First-principles data

Q: What does HSE06 give for a near-interface carbon interstitial in SiO2/4H-SiC(1-100) (1.0 Å inward from interface 1 in amorphous SiO2, bonded to 1 C + 1 O at q = +2 and to 1 O at q = -2) (remark: one site in one model; its rebonding leaves an atom further out short of a bond; this method missed its lab check)?
A: The isotropic C-13 hyperfine coupling of the atom with the most spin (charge state +1) is 107.7 MHz.